Calculated properties

RhCl3 adsorbed on the Rh(111) surface by rev-vdW-DF2 (remark: some starts fell apart, so it may be short-lived) → shortest bond between an Rh atom of the adsorbate and an Rh atom of the surface 2.53 Å, d_min(Cl–Rh), adsorbate Cl to surface Rh 2.36 Å, d_max(Rh-Cl) within the adsorbate 2.50 Å